DFT results

Crystal & Space group & Method & Mixing energy relative to HgZn$_3$S$_2$Se$_2$ and HgMg$_3$S$_2$Se$_2$ in the Amm2 structure [meV atom⁻¹] \\
\hline
HgMg$_2$ZnS$_2$Se$_2$ & Amm2 & PBEsol & 10.96 \\